Relaxed structures from a DFT study of a free-standing (100) film of 6 cation layers cut from polar orthorhombic (Pca21) Hf0.5Zr0.5O2; polar axis c, Hf and Zr in alternate planes, 1×2 cell, bare, doped with 1 Ca for Hf and 1 O vacancy per 51 Å² cell

They can include metastable forms, forms that only their symmetry keeps from distorting, and reference structures, such as a clean host or a free molecule. Many lattices were held, and may come from another functional. Learned potentials proposed many of the starting structures, and made any amorphous part.

A film (1 Ca, 11 Hf, 47 O and 12 Zr atoms), relaxed in r2SCAN+rVV10:
71
Lattice="5.0387 0 0 0 10.1229 0 0 0 29.3" pbc="T T F"
O 2.494 2.399 7.041
O 2.484 7.441 7.023
O 5.034 0.048 7.182
O 5.027 5.099 7.194
Zr 1.287 3.7 7.937
Zr 1.287 8.758 7.917
Hf 3.738 1.22 8.146
Hf 3.727 6.281 8.144
O 4.844 2.757 8.832
O 4.831 7.824 8.801
O 2.42 10.015 9.048
O 2.412 4.957 9.08
O 2.435 2.417 9.648
O 2.422 7.479 9.622
O 4.814 0.308 9.904
O 4.807 5.376 9.92
Zr 3.734 8.759 10.547
Zr 3.739 3.702 10.567
Hf 1.324 1.178 10.849
Hf 1.341 6.234 10.846
O 0.319 7.941 11.435
O 0.309 2.884 11.47
O 2.668 10.03 11.813
O 2.682 4.967 11.851
O 2.685 2.428 12.241
O 2.703 7.483 12.195
O 0.285 0.375 12.574
O 0.303 5.444 12.597
Zr 1.338 3.686 13.216
Zr 1.341 8.746 13.178
Hf 3.715 1.162 13.509
Hf 3.703 6.213 13.502
O 4.752 2.891 14.123
O 4.72 7.965 14.075
O 2.368 4.951 14.529
O 2.387 10.016 14.477
O 2.322 7.477 14.78
O 2.382 2.402 14.888
O 4.778 0.398 15.222
O 4.743 5.422 15.245
Zr 3.696 8.776 15.784
Zr 3.754 3.65 15.893
Hf 1.366 6.166 16.099
Hf 1.305 1.214 16.213
O 0.351 2.936 16.838
O 0.207 7.822 16.764
O 2.74 4.984 17.143
O 2.65 10.044 17.11
O 2.679 7.506 17.307
O 2.738 2.453 17.609
O 0.202 0.237 17.811
O 0.45 5.47 17.946
Zr 1.303 8.66 18.403
Hf 3.773 6.357 18.601
Zr 1.519 3.88 18.72
Hf 3.695 1.077 18.775
O 0.119 2.463 19.499
O 4.876 7.783 19.556
O 2.253 10.038 19.624
O 3.138 4.805 19.683
O 2.363 7.442 19.856
O 2.657 2.323 20.381
O 4.641 0.148 20.547
O 0.674 4.757 20.557
Zr 4.273 3.5 21.002
Zr 3.472 8.678 21.099
Hf 1.259 1.016 21.213
Ca 1.025 6.679 21.522
O 4.034 7.209 22.194
O 2.014 9.603 22.192
O 0.234 2.376 22.277

A film (1 Ca, 11 Hf, 47 O and 12 Zr atoms), relaxed in r2SCAN+rVV10:
71
Lattice="5.0387 0 0 0 10.1229 0 0 0 29.2" pbc="T T F"
O 2.506 2.412 7.011
O 2.504 7.462 6.987
O 0.01 0.065 7.159
O 0.008 5.118 7.16
Zr 1.303 3.716 7.906
Zr 1.309 8.774 7.888
Hf 3.75 1.236 8.12
Hf 3.746 6.299 8.109
O 4.852 2.78 8.794
O 4.848 7.843 8.768
O 2.426 4.979 9.046
O 2.428 10.036 9.03
O 2.442 2.438 9.617
O 2.44 7.5 9.583
O 4.82 0.335 9.884
O 4.821 5.395 9.882
Zr 3.753 3.72 10.53
Zr 3.751 8.776 10.518
Hf 1.341 1.193 10.824
Hf 1.36 6.25 10.805
O 0.322 2.902 11.429
O 0.338 7.961 11.395
O 2.7 4.981 11.817
O 2.686 10.044 11.8
O 2.689 2.439 12.211
O 2.714 7.499 12.152
O 0.325 5.461 12.548
O 0.3 0.398 12.553
Zr 1.356 8.761 13.148
Zr 1.337 3.697 13.179
Hf 3.712 1.164 13.485
Hf 3.722 6.226 13.452
O 4.732 7.984 14.018
O 4.736 2.911 14.068
O 2.382 4.965 14.493
O 2.373 10.03 14.481
O 2.368 7.487 14.739
O 2.367 2.418 14.857
O 4.757 0.414 15.199
O 4.761 5.437 15.174
Zr 3.741 3.678 15.829
Zr 3.729 8.754 15.775
Hf 1.394 6.19 16.045
Hf 1.318 1.172 16.174
O 0.36 7.928 16.62
O 0.318 2.916 16.767
O 2.703 4.948 17.147
O 2.658 10.007 17.101
O 2.784 7.441 17.343
O 2.681 2.423 17.578
O 0.21 0.238 17.796
O 0.339 5.489 17.758
Zr 1.317 8.614 18.366
Zr 1.35 3.871 18.533
Hf 3.653 1.031 18.725
Hf 3.736 6.208 18.777
O 0.032 2.492 19.424
O 4.818 7.808 19.484
O 2.209 10.009 19.615
O 2.707 4.778 19.791
O 2.322 7.433 19.892
O 0.124 5.017 20.21
O 2.614 2.254 20.346
O 4.596 0.18 20.546
Zr 4.122 3.481 20.902
Zr 3.444 8.698 21.095
Hf 1.221 1.024 21.196
Ca 0.978 6.591 21.453
O 0.267 2.54 22.17
O 4.058 7.249 22.186
O 2.034 9.683 22.213

A film (1 Ca, 11 Hf, 47 O and 12 Zr atoms), relaxed in r2SCAN+rVV10:
71
Lattice="5.0387 0 0 0 10.1229 0 0 0 29.2" pbc="T T F"
O 2.415 2.359 7
O 2.423 7.428 6.985
O 4.961 5.075 7.135
O 4.958 0.011 7.154
Zr 1.214 3.672 7.886
Zr 1.221 8.73 7.89
Hf 3.661 1.189 8.111
Hf 3.665 6.253 8.094
O 4.768 2.73 8.775
O 4.771 7.788 8.78
O 2.348 4.931 9.015
O 2.344 9.989 9.032
O 2.359 2.388 9.609
O 2.357 7.454 9.584
O 4.739 0.28 9.878
O 4.747 5.334 9.851
Zr 3.672 3.673 10.516
Zr 3.663 8.731 10.519
Hf 1.258 1.145 10.818
Hf 1.264 6.203 10.791
O 0.234 2.843 11.415
O 0.237 7.901 11.42
O 2.603 4.938 11.778
O 2.598 9.997 11.805
O 2.609 2.392 12.203
O 2.629 7.46 12.155
O 0.215 5.397 12.513
O 0.209 0.337 12.551
Zr 1.264 8.712 13.148
Zr 1.256 3.654 13.165
Hf 3.635 6.178 13.444
Hf 3.626 1.122 13.483
O 4.678 2.835 14.061
O 4.67 7.913 14.094
O 2.295 4.926 14.432
O 2.288 9.984 14.491
O 2.257 7.453 14.73
O 2.307 2.361 14.851
O 4.69 5.354 15.131
O 4.691 0.345 15.205
Zr 3.7 3.602 15.831
Zr 3.606 8.744 15.772
Hf 1.278 6.135 16.024
Hf 1.244 1.142 16.188
O 0.296 2.847 16.769
O 5.023 7.693 16.875
O 2.68 4.972 16.98
O 2.473 7.502 17.245
O 2.582 10.003 17.171
O 2.693 2.404 17.547
O 0.098 0.173 17.803
O 0.339 5.285 17.757
Hf 3.829 6.448 18.361
Zr 1.299 8.726 18.512
Zr 1.445 3.79 18.554
Hf 3.588 1.025 18.841
O 5.033 2.466 19.448
O 2.949 4.975 19.451
O 0.19 7.381 19.575
O 2.048 0.05 19.752
O 2.747 7.612 19.767
O 2.536 2.544 20.279
O 0.564 4.756 20.432
O 4.527 0.118 20.534
Zr 0.899 1.435 20.95
Hf 1.656 6.381 20.954
Zr 3.921 3.939 21.117
Ca 4.108 8.291 21.527
O 3.189 5.555 22.008
O 4.938 2.571 22.215
O 1.078 7.718 22.184

A film (1 Ca, 11 Hf, 47 O and 12 Zr atoms), relaxed in r2SCAN+rVV10:
71
Lattice="5.0387 0 0 0 10.1229 0 0 0 29.4" pbc="T T F"
O 2.523 2.363 7.006
O 2.511 7.407 7.014
O 0.025 0.012 7.162
O 0.02 5.07 7.186
Zr 1.321 3.661 7.913
Zr 1.313 8.722 7.904
Hf 3.763 1.186 8.118
Hf 3.755 6.247 8.135
O 4.867 2.726 8.8
O 4.851 7.797 8.789
O 2.444 9.983 9.03
O 2.438 4.922 9.062
O 2.454 2.385 9.603
O 2.442 7.445 9.616
O 4.834 0.278 9.883
O 4.829 5.352 9.918
Zr 3.76 3.667 10.538
Zr 3.759 8.728 10.53
Hf 1.352 1.149 10.816
Hf 1.367 6.2 10.844
O 0.345 2.864 11.431
O 0.34 7.91 11.422
O 2.707 4.929 11.837
O 2.687 9.994 11.792
O 2.719 2.393 12.178
O 2.722 7.444 12.198
O 0.309 0.348 12.548
O 0.332 5.433 12.613
Zr 1.376 3.653 13.185
Zr 1.344 8.711 13.159
Hf 3.725 1.127 13.462
Hf 3.733 6.194 13.515
O 4.748 2.885 14.055
O 4.72 7.963 14.072
O 2.391 9.988 14.443
O 2.4 4.922 14.518
O 2.364 2.364 14.786
O 2.322 7.449 14.787
O 4.762 0.414 15.216
O 4.773 5.42 15.31
Zr 3.777 3.555 15.84
Zr 3.663 8.809 15.776
Hf 1.411 6.149 16.109
Hf 1.328 1.235 16.188
O 0.408 2.953 16.766
O 0.098 7.756 16.779
O 2.843 4.956 17.089
O 2.569 9.997 17.109
O 2.58 7.574 17.298
O 2.89 2.34 17.45
O 0.176 0.256 17.806
O 0.744 5.752 18.199
Zr 3.88 6.315 18.237
Zr 1.252 8.733 18.418
Ca 1.633 3.754 18.739
Hf 3.73 1.131 18.834
O 4.593 7.879 19.412
O 0.1 2.438 19.67
O 2.294 10.053 19.656
O 3.796 5.273 19.987
O 2.06 7.546 20.122
O 2.707 2.366 20.424
O 4.727 0.056 20.562
Hf 0.486 6.447 20.719
Hf 1.264 1.103 21.247
Zr 4.312 3.489 21.157
O 1.003 4.624 21.183
Zr 3.404 8.787 21.183
O 4.536 7.393 22.087
O 2.249 9.903 22.319
O 0.138 2.265 22.394

A film (1 Ca, 11 Hf, 47 O and 12 Zr atoms), relaxed in r2SCAN+rVV10:
71
Lattice="5.0387 0 0 0 10.1229 0 0 0 29.3" pbc="T T F"
O 2.466 7.474 7.012
O 2.492 2.439 7.054
O 5.025 0.082 7.176
O 5.006 5.117 7.176
Zr 1.273 3.739 7.936
Zr 1.276 8.79 7.916
Hf 3.711 6.309 8.127
Hf 3.736 1.252 8.15
O 4.856 2.775 8.85
O 4.82 7.844 8.788
O 2.417 10.049 9.044
O 2.396 4.994 9.076
O 2.406 7.514 9.607
O 2.446 2.448 9.669
O 4.821 0.319 9.894
O 4.799 5.39 9.886
Zr 3.717 8.788 10.54
Zr 3.753 3.727 10.578
Hf 1.324 1.198 10.847
Hf 1.325 6.253 10.822
O 0.283 7.942 11.433
O 0.3 2.881 11.497
O 2.668 4.991 11.842
O 2.66 10.054 11.811
O 2.665 7.515 12.174
O 2.694 2.453 12.273
O 0.276 5.415 12.53
O 0.274 0.388 12.558
Zr 1.337 3.699 13.231
Zr 1.312 8.765 13.174
Hf 3.68 6.215 13.439
Hf 3.732 1.181 13.542
O 4.717 7.927 14.058
O 4.807 2.859 14.211
O 2.378 4.959 14.548
O 2.388 10.025 14.475
O 2.305 7.47 14.769
O 2.409 2.437 14.919
O 4.758 5.442 15.077
O 4.82 0.251 15.168
Zr 3.722 8.664 15.803
Zr 3.812 3.8 15.928
Hf 1.388 1.075 16.082
Hf 1.338 6.179 16.125
O 0.103 2.506 16.923
O 0.122 7.684 16.884
O 2.757 10.019 17.063
O 2.554 4.904 17.243
O 2.557 7.507 17.343
O 0.1 4.937 17.42
O 2.603 2.364 17.521
O 0.301 0.107 17.768
Zr 1.218 3.603 18.373
Zr 1.435 8.73 18.499
Hf 3.837 1.136 18.591
Ca 3.907 6.312 18.599
O 2.502 0.029 19.616
O 0.022 2.475 19.564
O 0.182 7.678 19.697
O 0.33 4.968 20.12
O 2.593 2.646 20.199
O 2.621 7.592 20.205
O 4.979 0.114 20.459
Zr 4.099 3.675 21.127
Hf 1.219 6.495 21.122
Hf 1.422 1.235 21.165
Zr 3.85 8.839 21.275
O 2.782 5.18 21.556
O 0.252 2.541 22.21
O 2.562 10.107 22.21
O 0.042 7.578 22.288

A film (1 Ca, 11 Hf, 47 O and 12 Zr atoms), relaxed in r2SCAN+rVV10:
71
Lattice="5.0387 0 0 0 10.1229 0 0 0 29.3" pbc="T T F"
O 2.52 2.366 6.985
O 2.509 7.405 6.989
O 0.021 0.013 7.138
O 0.017 5.07 7.164
Zr 1.319 3.662 7.892
Zr 1.312 8.722 7.878
Hf 3.761 1.187 8.096
Hf 3.754 6.248 8.112
O 4.864 2.727 8.779
O 4.849 7.799 8.763
O 2.433 4.926 9.045
O 2.439 9.986 9.005
O 2.45 2.388 9.582
O 2.441 7.45 9.59
O 4.827 0.282 9.86
O 4.825 5.354 9.893
Zr 3.755 3.67 10.518
Zr 3.757 8.729 10.507
Hf 1.346 1.151 10.794
Hf 1.368 6.2 10.818
O 0.335 2.864 11.412
O 0.34 7.912 11.396
O 2.708 4.931 11.826
O 2.682 9.996 11.77
O 2.702 2.394 12.158
O 2.724 7.447 12.173
O 0.3 0.346 12.522
O 0.332 5.432 12.574
Zr 1.345 8.711 13.131
Zr 1.357 3.654 13.17
Hf 3.719 1.132 13.439
Hf 3.736 6.183 13.491
O 4.735 2.877 14.031
O 4.726 7.949 14.049
O 2.374 10 14.426
O 2.397 4.921 14.524
O 2.355 2.377 14.759
O 2.321 7.459 14.764
O 4.755 0.373 15.182
O 4.791 5.411 15.229
Zr 3.671 8.773 15.739
Zr 3.746 3.589 15.83
Hf 1.332 1.193 16.118
Hf 1.421 6.124 16.097
O 0.356 2.887 16.694
O 0.098 7.772 16.808
O 2.585 9.981 17.066
O 2.916 4.982 17.172
O 2.609 7.544 17.304
O 2.819 2.329 17.399
O 0.192 0.279 17.818
O 0.64 5.622 17.949
Zr 3.932 6.394 18.371
Zr 1.305 8.744 18.385
Ca 1.377 3.652 18.577
Hf 3.674 1.126 18.775
O 4.875 7.818 19.535
O 4.866 2.525 19.686
O 2.293 9.996 19.651
O 2.351 7.383 20.014
O 4.437 5.22 20.15
O 2.452 2.342 20.303
O 4.661 0.09 20.554
Hf 0.833 6.396 20.958
Zr 3.777 3.577 21.165
Zr 3.461 8.774 21.202
Hf 1.078 1.193 21.274
O 2.026 4.861 21.428
O 4.739 7.489 22.147
O 2.193 9.947 22.232
O 4.971 2.485 22.315

A film (1 Ca, 11 Hf, 47 O and 12 Zr atoms), relaxed in r2SCAN+rVV10:
71
Lattice="5.0387 0 0 0 10.1229 0 0 0 29.4" pbc="T T F"
O 4.953 0.4 7.023
O 2.404 7.723 7.116
O 4.932 5.31 7.15
O 2.587 2.843 7.439
Zr 1.149 9.175 7.861
Zr 1.194 4.163 8.113
Hf 3.666 6.571 8.14
Hf 3.819 1.51 8.268
O 4.941 7.937 8.732
O 2.439 0.18 8.952
O 0.217 2.737 9.117
O 2.642 5.09 9.248
O 5 0.188 9.582
O 0.145 5.315 9.761
O 2.638 7.573 9.785
O 3.016 2.338 10.351
Zr 3.938 8.912 10.633
Hf 1.311 1.195 10.695
Zr 4.143 3.946 10.838
Hf 1.575 6.258 10.919
O 0.305 7.768 11.408
O 2.56 10.045 11.689
O 0.62 2.808 11.75
O 2.671 4.822 12.028
O 0.14 0.11 12.141
O 0.136 5.36 12.388
O 2.644 7.445 12.38
Zr 1.277 8.841 13.139
Ca 3.647 1.154 13.366
Zr 1.087 3.907 13.569
Hf 3.719 6.231 13.637
O 4.394 3.107 13.996
O 4.847 7.871 14.11
O 2.248 9.926 14.559
O 2.419 5.014 14.677
O 2.103 2.448 14.783
O 4.764 0.318 15.121
O 4.965 5.258 15.119
O 2.535 7.403 15.052
Zr 3.774 8.821 15.848
Zr 3.628 3.57 15.866
Hf 1.317 1.03 16.094
Hf 1.392 6.19 16.274
O 0.231 2.767 16.697
O 0.227 7.823 16.793
O 2.694 4.867 17.212
O 2.625 9.916 17.172
O 2.612 2.288 17.489
O 0.179 0.206 17.766
O 2.536 7.335 17.769
O 0.23 5.264 17.871
Zr 1.236 3.569 18.492
Zr 1.185 8.681 18.566
Hf 3.648 0.997 18.771
Hf 3.665 6.039 18.881
O 4.76 2.618 19.399
O 4.838 7.605 19.519
O 2.421 9.818 19.75
O 2.331 4.765 19.778
O 2.398 2.194 20.272
O 4.891 10.075 20.398
O 2.5 7.22 20.496
O 4.787 5.054 20.553
Zr 3.706 3.504 21.263
Zr 3.782 8.578 21.307
Hf 1.303 0.909 21.354
Hf 1.283 5.959 21.437
O 0.003 2.274 22.119
O 0.067 7.399 22.228
O 2.525 9.833 22.341
O 2.44 4.651 22.377

A film (1 Ca, 11 Hf, 47 O and 12 Zr atoms), relaxed in r2SCAN+rVV10:
71
Lattice="5.0387 0 0 0 10.1229 0 0 0 29.4" pbc="T T F"
O 4.842 5.428 7.012
O 2.31 7.769 7.094
O 4.866 0.365 7.198
O 2.38 2.752 7.381
Zr 1.091 4.219 7.958
Zr 1.108 9.155 7.966
Hf 3.607 6.603 8.091
Hf 3.656 1.537 8.334
O 4.792 8.028 8.809
O 4.96 2.958 8.884
O 2.53 5.14 9.114
O 2.352 0.125 9.157
O 0.033 5.473 9.629
O 2.488 7.636 9.718
O 4.851 0.334 9.842
O 2.818 2.43 10.239
Zr 4.046 4.014 10.672
Zr 3.774 8.886 10.652
Hf 1.303 1.187 10.854
Hf 1.443 6.297 10.871
O 0.339 8.004 11.437
O 0.408 2.829 11.471
O 2.646 4.951 11.881
O 2.725 0.116 11.975
O 0.087 5.446 12.262
O 2.683 7.537 12.285
O 0.293 0.328 12.589
Zr 1.294 8.718 13.279
Ca 1.196 3.753 13.376
Zr 3.686 6.124 13.537
Hf 3.741 0.997 13.693
O 4.323 2.857 13.91
O 4.725 7.879 14.121
O 2.336 9.88 14.645
O 2.451 4.946 14.689
O 2.272 2.217 14.915
O 2.343 7.39 14.91
O 4.888 5.235 15.125
O 4.758 0.239 15.262
Zr 3.661 3.558 15.808
Zr 3.69 8.584 15.931
Hf 1.377 6.043 16.187
Hf 1.353 0.994 16.255
O 0.257 2.733 16.714
O 0.302 7.786 16.762
O 2.691 4.785 17.223
O 2.69 9.851 17.237
O 2.6 2.219 17.612
O 2.664 7.298 17.581
O 0.244 0.157 17.917
O 0.258 5.249 17.865
Zr 1.247 3.534 18.527
Zr 1.268 8.562 18.557
Hf 3.682 5.993 18.836
Hf 3.67 0.947 18.86
O 4.778 2.586 19.451
O 4.777 7.641 19.463
O 2.359 4.74 19.781
O 2.351 9.808 19.798
O 2.408 7.239 20.336
O 2.428 2.167 20.379
O 4.807 5.041 20.51
O 4.792 10.11 20.553
Zr 3.724 3.503 21.295
Zr 3.717 8.56 21.298
Hf 1.283 0.892 21.421
Hf 1.28 5.959 21.397
O 0.031 2.318 22.183
O 0.019 7.362 22.178
O 2.471 4.717 22.371
O 2.457 9.75 22.388

A film (1 Ca, 11 Hf, 47 O and 12 Zr atoms), relaxed in r2SCAN+rVV10:
71
Lattice="5.0387 0 0 0 10.1229 0 0 0 29.3" pbc="T T F"
O 2.586 2.242 7.035
O 2.479 7.161 6.983
O 0.055 10 7.135
O 0 4.86 7.241
Zr 1.264 8.498 7.842
Zr 1.313 3.464 7.946
Hf 3.796 1.021 8.12
Hf 3.726 6.07 8.146
O 4.786 7.641 8.835
O 2.523 9.725 8.772
O 4.943 2.504 9.02
O 2.474 4.689 8.999
O 2.304 7.269 9.593
O 2.463 2.177 9.662
O 4.808 0.092 9.881
O 4.79 5.209 9.977
Zr 3.537 8.691 10.468
Zr 3.644 3.591 10.587
Hf 1.083 1.249 10.852
Hf 1.16 6.238 10.933
O 4.947 7.718 11.63
O 2.36 9.965 11.565
O 0.236 2.933 11.659
O 2.629 4.999 11.763
O 2.421 7.567 12.12
O 2.668 2.431 12.284
O 0.073 0.375 12.562
O 0.377 5.474 12.884
Zr 1.312 8.933 13.246
Zr 1.482 3.794 13.325
Hf 3.703 6.535 13.284
Hf 3.839 1.447 13.68
O 4.865 3.095 14.324
O 4.955 7.816 14.267
O 2.409 0.129 14.421
O 2.86 5.068 14.464
O 2.535 7.724 14.629
O 2.392 2.584 14.984
O 4.863 0.399 15.199
Ca 1.269 6.458 15.91
Zr 3.727 8.865 15.876
Zr 3.626 3.801 16.149
Hf 1.341 1.242 16.238
O 0.232 8.159 16.839
O 0.19 2.805 16.871
O 2.747 0.067 17.125
O 2.428 5.044 17.153
O 4.903 5.242 17.428
O 2.686 7.635 17.502
O 2.616 2.55 17.665
O 0.32 0.412 17.901
Zr 1.124 3.921 18.487
Zr 1.269 8.803 18.536
Hf 3.629 6.262 18.663
Hf 3.735 1.201 18.82
O 4.891 7.693 19.431
O 4.975 2.655 19.534
O 2.473 4.936 19.675
O 2.477 10.014 19.724
O 4.995 5.118 20.197
O 2.458 7.45 20.246
O 4.932 0.068 20.479
O 2.62 2.321 20.452
Zr 3.87 3.685 21.241
Zr 3.784 8.719 21.239
Hf 1.337 6.139 21.256
Hf 1.359 1.082 21.367
O 0.032 7.432 22.106
O 0.14 2.502 22.189
O 2.588 4.956 22.239
O 2.514 9.896 22.317

A film (1 Ca, 11 Hf, 47 O and 12 Zr atoms), relaxed in r2SCAN+rVV10:
71
Lattice="5.0387 0 0 0 10.1229 0 0 0 29.5" pbc="T T F"
O 4.917 0.578 7.02
O 4.886 5.478 7.238
O 2.357 7.843 7.252
O 2.543 3.013 7.488
Zr 1.101 9.357 7.886
Zr 1.172 4.349 8.185
Hf 3.797 1.686 8.282
Hf 3.643 6.715 8.275
O 4.904 8.13 8.792
O 2.451 0.312 8.969
O 0.182 2.917 9.15
O 2.621 5.213 9.363
O 5.015 0.369 9.558
O 0.118 5.503 9.845
O 2.652 7.684 9.961
O 3.013 2.466 10.398
Zr 3.929 9.131 10.64
Hf 1.294 1.368 10.71
Zr 4.102 4.116 10.895
Hf 1.524 6.421 11.075
O 0.213 7.929 11.493
O 2.474 0.035 11.72
O 0.597 2.957 11.778
O 0.051 0.283 12.096
O 2.629 4.937 12.123
O 0.075 5.457 12.478
O 2.461 7.526 12.642
Zr 1.122 9.053 13.22
Ca 3.588 1.252 13.375
Zr 1.045 3.997 13.637
Hf 3.651 6.31 13.76
O 4.394 3.124 14.065
O 4.88 7.865 14.201
O 2.379 9.923 14.599
O 2.095 2.474 14.83
O 2.393 5.034 14.776
O 4.944 0.244 14.906
O 4.948 5.25 15.199
O 2.652 7.371 15.355
Zr 3.631 3.589 15.933
Zr 3.865 8.901 15.89
Hf 1.34 1.02 16.1
Hf 1.381 6.161 16.4
O 0.189 2.672 16.728
O 0.147 7.725 16.891
O 2.529 9.827 17.207
O 2.64 4.789 17.315
O 2.578 2.21 17.539
O 0.024 0.091 17.612
O 0.153 5.136 17.935
O 2.373 7.193 18.045
Zr 1.186 3.487 18.546
Zr 1.059 8.641 18.61
Hf 3.589 0.886 18.801
Hf 3.616 5.922 19.008
O 4.752 2.459 19.436
O 4.841 7.45 19.618
O 2.423 9.653 19.783
O 2.3 4.607 19.882
O 2.395 2.033 20.32
O 4.923 9.913 20.323
O 4.777 4.89 20.65
O 2.583 6.999 20.734
Zr 3.699 3.33 21.331
Hf 1.309 0.737 21.376
Zr 3.825 8.421 21.38
Hf 1.287 5.771 21.565
O 5.026 2.066 22.153
O 0.109 7.267 22.327
O 2.56 9.707 22.375
O 2.426 4.425 22.48
